DFT results

| Formula | Symmetry | Functional | Remark | Formation enthalpy [eV per atom] |
|---|---|---|---|---|
| tetragonal Li2ZnSiSe4 | I-4, No. 82 | PBEsol | - | -0.83 |
| tetragonal Sr2IBr3 | P-4m2, No. 115 | PBEsol | - | -2.17 |
| Zr4ZnSnC2 | P-6m2 | LDA | doubtful: it includes the strain energy of another functional's geometry | -0.71 |
| monoclinic Ca2SbN3 | C2/c, No. 15 | r2SCAN+D3(BJ)-ATM | - | -0.72 |